{"formula": "In-Ga-O in the amorphous phase (In:Ga at. ratio 1:2)", "case": "O atom (of a hydroxyl; neighbours Ga at 1.86 Å (which has 4 O), Ga at 1.90 Å (4 O); H at 0.999 Å; 1.0 Å from the defect) at interstitial H (charge -1; as a hydroxyl; nearest metals Ga at 2.4 Å, Ga at 2.5 Å, Ga at 2.5 Å, In at 2.9 Å and Ga at 3.2 Å)", "xc": "LAK ΔSCF on r²SCAN geometries", "remark": "a learned potential made the glass; metals trap two of the electrons, and in HSE06 such forms are almost never as stable as charge +1; without the cell's charged background, about 0.2 eV higher per unit of positive charge", "O 1s chemical shift in binding energy, referenced to the average of all O sites in the defect-free film [eV]": 0.82}
{"formula": "amorphous indium gallium zinc oxide with an atomic ratio of In:Ga:Zn = 1:4:1", "case": "O atom (of those within 4 Å) whose 1s level changes most at interstitial H (charge -1)", "xc": "HSE06 ΔSCF on r²SCAN geometries", "remark": "not checked against measurements; a learned potential made the glass; without the cell's charged background, about 0.2 eV higher per unit of positive charge; some sites include a lasting rearrangement of the glass; most sites probably have a lower form", "O 1s ⟨ΔEb⟩ over 32 sites (zero at the mean O binding energy of the film without defects) [eV]": -0.43, "O 1s core-level binding energy shift relative to the O average in the defect-free film (minimum over 32 sites) [eV]": -1.14, "O 1s core-level binding energy shift relative to the O average in the defect-free film (maximum over 32 sites) [eV]": 0.44, "ΔEB(O 1s) averaged over the 6 sites with a first coordination shell of 2 Ga and 1 Zn, measured from the mean O value in the film without defects [eV]": -0.57, "ΔEB(O 1s) relative to the O average in the defect-free film (mean of the 4 sites coordinated to 3 Ga) [eV]": -0.04, "ΔEB(O 1s) averaged over the 3 sites with a first coordination shell of 2 In and 1 Ga, measured from the mean O value in the film without defects [eV]": -0.48}
{"formula": "Ga-Zn-O in the amorphous phase (Ga:Zn at. ratio 1:5)", "case": "O atom (of a hydroxyl; neighbours Zn at 1.97 Å (which has 4 O), Zn at 2.06 Å (3 O), Zn at 2.36 Å (5 O); H at 0.984 Å; 0.98 Å from the defect) at interstitial H (charge -1; as a hydroxyl; nearest metals Zn at 2.5 Å, Zn at 2.6 Å, Zn at 2.7 Å, Zn at 2.8 Å and Zn at 2.9 Å)", "xc": "LAK ΔSCF on r²SCAN geometries", "remark": "a learned potential made the glass; metals trap two of the electrons, and in HSE06 such forms are almost never as stable as charge +1; includes a lasting rearrangement of the glass; without the cell's charged background, about 0.2 eV higher per unit of positive charge", "O 1s chemical shift in binding energy, referenced to the average of all O sites in the defect-free film [eV]": 1.02}
{"formula": "hydroxylated anatase TiO2(001), with 4.7 terminal OH per nm²", "case": "O atom (bonded to Mo, and to Ti of the surface) of intact adsorbed MoO2Cl2, coverage 0.78 per nm²", "xc": "r²SCAN ΔSCF on r²SCAN+rVV10 geometries", "remark": "not checked against measurements; the real surface's full reconstruction is left out", "O 1s XPS chemical shift referenced to the O atom bonded to Mo in the free MoO₂Cl₂ molecule [eV]": -1.54, "ΔBE_initial(O 1s) vs. O bonded to Mo in MoO₂Cl₂(g) [eV]": 0.02, "O 1s BE shift due to final-state effects, referenced to O bound to Mo in MoO₂Cl₂ vapor [eV]": -1.56}
{"formula": "SiO₂/strained-Si₀.₇₅Ge₀.₂₅(110) (in-plane lattice constant of Si)", "case": "O atom (bonded to 2 Si at 1.59 to 1.72 Å with an angle of 133°; 2.3 Å from the defect's centre; 1.2 Å into the amorphous SiO2 from the interface) at interstitial H (charge -1; 0.1 Å into the Si0.75Ge0.25 from the interface) in a stack", "xc": "PBEsol ΔSCF on HSE06 geometries", "remark": "atoms' shifts narrowly missed their lab check; one small model of the interface", "O 1s core-level shift relative to the same atom in the defect-free structure [eV]": -1.11, "initial-state term of ΔEB(O 1s) relative to the same atom in the defect-free model [eV]": -1.10, "core-hole screening contribution to the O 1s shift with respect to the same atom in the absence of the defect [eV]": -0.01}
{"formula": "clean Pt(111) surface", "case": "O atom (bonded to C, and to Pt of the surface) of intact adsorbed HCOOH, adsorption density 0.94 nm⁻²", "xc": "r²SCAN ΔSCF on r²SCAN+rVV10 geometries", "remark": "not checked against measurements", "O 1s BE shift (after adding the work function of the surface without adsorbates, reference: O attached to C in HCOOH vapor) [eV]": -1.15, "O 1s BE shift, initial-state part (adsorbate-free surface WF added, reference: O bonded to C in gas-phase HCOOH) [eV]": 2.28, "O 1s BE shift due to final-state effects, referenced to O bound to C in HCOOH vapor (WF of the adsorbate-free surface added to the BE) [eV]": -3.43}
{"formula": "non-crystalline HfO₂ on top of a single WS₂ monolayer", "case": "O atom (bonded to 3 Hf at 2.01 to 2.28 Å; 2.4 Å from the defect's centre; 3.7 Å into the amorphous HfO2 from the interface) at an O vacancy (charge +2; 2.1 Å into the amorphous HfO2 from the interface) in a stack", "xc": "HSE06 ΔSCF on HSE06+D3(BJ) geometries", "remark": "atoms' shifts narrowly missed their lab check; one small model of the interface; includes a wider rearrangement of the stack", "O 1s core-level shift relative to the same atom in the defect-free structure [eV]": 0.80}
{"formula": "amorphous HfO2 on amorphous InGaZn4O7", "case": "O atom (bonded to 2 Zn at 1.92 to 2.12 Å and 1 In at 2.12 Å; 5.1 Å from the defect's centre; 2.5 Å into the amorphous InGaZn4O7 from the interface) at N on O's site with added H (charge 0; 6.8 Å into the amorphous InGaZn4O7 from the interface) in a stack", "xc": "r²SCAN ΔSCF on HSE06 geometries", "remark": "atoms' shifts narrowly missed their lab check; one small model of the interface", "O 1s core-level shift relative to the same atom in the defect-free structure [eV]": -0.01}
{"formula": "p(2×2) asymmetric-dimer reconstruction of clean Si(100)", "case": "O atom (bonded to H and C) of intact adsorbed phenol, adsorption density 0.85 nm⁻²", "xc": "PBEsol ΔSCF on r²SCAN+rVV10 geometries", "remark": "not checked against measurements", "core-level O 1s binding-energy shift (relative to O bonded to H and C in gaseous phenol) [eV]": -1.08}
{"formula": "monoclinic hafnium oxide", "sg": "P2₁/c, no. 14", "case": "substitutional Al on the Hf site complexed with interstitial Li (Al_Hf–Liᵢ), charge 0, atom: O with 1 Li at 2.00 Å, 1 Al at 2.01 Å and 2 Hf at 2.13 to 2.20 Å, 2.0 Å from the defect", "xc": "PBEsol ΔSCF on r²SCAN geometries", "remark": "such values missed their lab check", "O 1s core-level shift relative to the same site in the perfect crystal [eV]": -0.11, "O 1s BE shift referenced to the mean over O sites in the pristine host [eV]": -0.35}
{"formula": "clean α-Al₂O₃(0001)", "case": "O atom (bonded to C, and to Al of the surface) of intact adsorbed COS, adsorption density 0.73 nm⁻²", "xc": "HSE06 ΔSCF on r²SCAN+rVV10 geometries", "remark": "not checked against measurements", "O 1s XPS chemical shift referenced to the O atom bonded to C in the free COS molecule [eV]": -2.50}
{"formula": "amorphous Hf0.5Zr0.5O2 on amorphous SiO2", "case": "O atom (bonded to 3 Zr at 2.06 to 2.13 Å; 3.1 Å from the defect's centre; 5.5 Å into the amorphous Hf0.5Zr0.5O2 from the interface) at interstitial H (charge -2; spin moment 1 μB; 4.5 Å into the amorphous Hf0.5Zr0.5O2 from the interface) in a stack", "xc": "PBEsol ΔSCF on HSE06 geometries", "remark": "atoms' shifts narrowly missed their lab check; one small model of the interface; the mean of any spin-split line; includes a wider rearrangement of the stack", "O 1s core-level shift relative to the same atom in the defect-free structure [eV]": -0.09}
{"formula": "amorphous Al2O3 on amorphous InGa3Zn2O8", "case": "O atom (bonded to 3 Ga at 1.89 to 2.09 Å and 1 In at 2.41 Å; 2.3 Å from the defect's centre; 6.5 Å into the amorphous InGa3Zn2O8 from the interface) at an O vacancy (charge 0; 6.5 Å into the amorphous InGa3Zn2O8 from the interface) in a stack", "xc": "PBEsol ΔSCF on HSE06 geometries", "remark": "atoms' shifts narrowly missed their lab check; one small model of the interface", "O 1s BE shift (reference: mean peak position inside the amorphous InGa₃Zn₂O₈, defect absent) [eV]": 0.31, "initial-state contribution to the O 1s core-level shift relative to the mean line position inside defect-free amorphous InGa₃Zn₂O₈ [eV]": 0.49, "core-hole relaxation contribution to the O 1s chemical shift vs. the defect-free a-InGa₃Zn₂O₈ interior average [eV]": -0.18}
{"formula": "amorphous SiO2 on amorphous InGaZnO4", "case": "added O atom (bonded to 2 Zn at 1.93 to 2.05 Å and 2 In at 2.13 to 2.23 Å; 6.2 Å into the amorphous InGaZnO4 from the interface) at interstitial O (charge 0; 6.2 Å into the amorphous InGaZnO4 from the interface) in a stack", "xc": "PBEsol ΔSCF on HSE06 geometries", "remark": "atoms' shifts narrowly missed their lab check; one small model of the interface; includes a wider rearrangement of the stack; atoms move off their sites", "O 1s BE shift (reference: mean peak position inside the amorphous InGaZnO₄, defect absent) [eV]": -0.45, "initial-state contribution to the O 1s core-level shift relative to the mean line position inside defect-free amorphous InGaZnO₄ [eV]": -0.45, "core-hole relaxation contribution to the O 1s chemical shift vs. the defect-free a-InGaZnO₄ interior average [eV]": 0.00}
{"formula": "amorphous Al₂O₃ capacitor with Mo(110) electrodes and 6.2 excess O atoms per nm²", "case": "O atom (bonded to 3 Al at 1.75 to 1.94 Å; 2.4 Å from the defect's centre; 3.0 Å into the amorphous Al2O3 from the electrode's outer plane) at an O vacancy (1.2 Å outside the electrode's outer plane) in a stack", "xc": "r²SCAN ΔSCF", "remark": "atoms' shifts narrowly missed their lab check; one small model of the interface; the stack has a lower, rebuilt form", "O 1s core-level shift relative to the same atom in the defect-free structure [eV]": -0.06}
{"formula": "Ga-Zn-O in the amorphous phase (Ga:Zn at. ratio 1:2)", "case": "O atom (neighbours Zn at 1.93 Å (which has 4 O), Zn at 1.94 Å (4 O), Zn at 1.96 Å (4 O), Zn at 2.05 Å (5 O); 2.56 Å from the defect) at an O vacancy (charge 0; the missing O was bonded to 1 Ga and 3 Zn; nearest metals Ga at 1.4 Å, Zn at 1.6 Å, Zn at 2.2 Å, Zn at 2.3 Å and Zn at 3.2 Å)", "xc": "HSE06 ΔSCF on r²SCAN geometries", "remark": "not checked against measurements; a learned potential made the glass", "O 1s chemical shift in binding energy, referenced to the average of all O sites in the defect-free film [eV]": -0.37}
{"formula": "amorphous In-Ga-Zn oxide (In:Ga:Zn = 2:1:3)", "case": "O atom (of a hydroxyl; neighbours Zn at 1.99 Å (which has 4 O), Zn at 2.13 Å (4 O), Zn at 2.16 Å (5 O); H at 0.987 Å; 0.99 Å from the defect) at interstitial H (charge +1; as a hydroxyl; nearest metals Zn at 2.3 Å, Zn at 2.5 Å, Zn at 2.5 Å, Zn at 2.6 Å and Ga at 2.8 Å)", "xc": "LAK ΔSCF on r²SCAN geometries", "remark": "a learned potential made the glass; without the cell's charged background, about 0.2 eV higher per unit of positive charge", "O 1s chemical shift in binding energy, referenced to the average of all O sites in the defect-free film [eV]": 1.58}
{"formula": "Ga-Zn-O in the amorphous phase (Ga:Zn at. ratio 1:1)", "case": "O atom (of those within 4 Å) whose 1s level changes most at interstitial H (charge -1)", "xc": "r²SCAN ΔSCF", "remark": "not checked against measurements; a learned potential made the glass; without the cell's charged background, about 0.2 eV higher per unit of positive charge; some sites aren't minima in HSE06; some sites include a lasting rearrangement of the glass; most sites probably have a lower form", "O 1s ⟨ΔEb⟩ over 34 sites (zero at the mean O binding energy of the film without defects) [eV]": -0.39, "O 1s core-level binding energy shift relative to the O average in the defect-free film (minimum over 34 sites) [eV]": -1.37, "O 1s core-level binding energy shift relative to the O average in the defect-free film (maximum over 34 sites) [eV]": 0.59, "ΔEB(O 1s) averaged over the 9 sites with a first coordination shell of 2 Ga and 1 Zn, measured from the mean O value in the film without defects [eV]": -0.42, "ΔEB(O 1s) averaged over the 6 sites with a first coordination shell of 2 Ga and 2 Zn, measured from the mean O value in the film without defects [eV]": -0.30, "ΔEB(O 1s) averaged over the 8 sites with a first coordination shell of 1 Ga and 2 Zn, measured from the mean O value in the film without defects [eV]": -0.72}
{"formula": "amorphous Al₂O₃ film on a β-Ga₂O₃(2̄01) substrate", "case": "O atom (bonded to 2 Al at 1.85 to 1.93 Å and 2 Ga at 2.09 to 2.23 Å; 2.7 Å from the defect's centre; 1.2 Å into the amorphous Al2O3 from the interface) at interstitial H (charge +1; 0.1 Å into the amorphous Al2O3 from the interface) in a stack", "xc": "r²SCAN ΔSCF on HSE06 geometries", "remark": "atoms' shifts narrowly missed their lab check; one small model of the interface; the glass has partly ordered", "O 1s core-level shift relative to the same atom in the defect-free structure [eV]": 0.67}
{"formula": "zinc-blende InP", "sg": "F-43m", "case": "O on P's site next to Si on In's site, charge 0, atom: O with 1 Si at 1.62 Å and 1 In at 2.25 Å, part of the defect", "xc": "r²SCAN ΔSCF", "remark": "such values missed their lab check; one k-point can split like atoms by about 0.3 eV", "O 1s BE shift referenced to the oxygen-on-phosphorus defect with charge +1 [eV]": -0.50, "initial-state term of ΔEB(O 1s) (reference: O on the P site, defect charge +1) [eV]": -1.37, "final-state screening term in ΔEB(O 1s) relative to O_P(q = +1) [eV]": 0.87}
{"formula": "non-crystalline InGaZnO₄", "case": "O atom (neighbours Ga at 2.02 Å (which has 5 O), In at 2.08 Å (5 O), In at 2.10 Å (5 O), Zn at 2.40 Å (5 O); 2.55 Å from the defect) at an O vacancy with one H 2.2 Å away (charge -1; as H on metal; the missing O was bonded to 1 In, 1 Ga and 1 Zn; the metals nearest to the vacant site are In at 1.6 Å, Ga at 1.7 Å, Zn at 2.5 Å, Zn at 2.7 Å and Ga at 3.7 Å)", "xc": "HSE06 ΔSCF on r²SCAN geometries", "remark": "not checked against measurements; a learned potential made the glass; metals trap two of the electrons, and in HSE06 such forms are almost never as stable as charge +1; without the cell's charged background, about 0.2 eV higher per unit of positive charge", "O 1s chemical shift in binding energy, referenced to the average of all O sites in the defect-free film [eV]": -0.49}
{"formula": "(0001)-oriented hexagonal La₂O₃ with a hydroxylated surface carrying 10.0 OH sites per nm²", "case": "surface O atom (bonded to 2 La, and to Hf of the adsorbate; accepting an H bond from O; 0.1 Å above the adsorbate-free surface's top heavy atom) beside the adsorbed product of the step O-H* + O-Hf(C5H5)(NMe2)2* → (O)2Hf(C5H5)(NMe2)* + HNMe2 (earlier: HfCp(NMe2)3 binds at O-H and loses NMe2 as HNMe2), adsorption density 0.83 nm⁻²", "xc": "PBEsol ΔSCF on r²SCAN+rVV10 geometries", "remark": "its lab check passed, but had no case like this; one of several forms of this termination; the surface is metastable, as it has a lower form; the substrate's O line converged slowly; the product may have lower forms; a little less sure, as it converged slowly", "O 1s binding energy shift relative to the substrate peak [eV]": 0.93}
{"formula": "amorphous indium gallium zinc oxide with an atomic ratio of In:Ga:Zn = 1:2:1", "case": "O atom (neighbours Ga at 1.82 Å (which has 4 O), In at 2.11 Å (5 O), In at 2.18 Å (5 O); 3.09 Å from the defect) at an O vacancy (charge 0; the missing O was bonded to 2 In and 1 Ga; nearest metals Zn at 1.5 Å, Ga at 1.8 Å, In at 2.2 Å, In at 2.4 Å and In at 3.7 Å)", "xc": "r²SCAN ΔSCF", "remark": "not checked against measurements; a learned potential made the glass", "O 1s chemical shift in binding energy, referenced to the average of all O sites in the defect-free film [eV]": 0.01}
{"formula": "HfO₂ on In₃GaZn₂O₈ (both amorphous)", "case": "O atom (bonded to 1 In at 2.02 Å and 2 Hf at 2.05 to 2.17 Å; 2.3 Å from the defect's centre; 0.3 Å into the amorphous In3GaZn2O8 from the interface) at an O vacancy (charge +2; 0.7 Å into the amorphous In3GaZn2O8 from the interface) in a stack", "xc": "r²SCAN ΔSCF on HSE06 geometries", "remark": "atoms' shifts narrowly missed their lab check; one small model of the interface", "O 1s core-level shift relative to the same atom in the defect-free structure [eV]": 0.74}